DFT results

Q: What does DFT-r2SCAN give for LaScNi$_2$Sn$_2$ (P$\bar{3}$m1)?
A: The bulk modulus B is 93 GPa.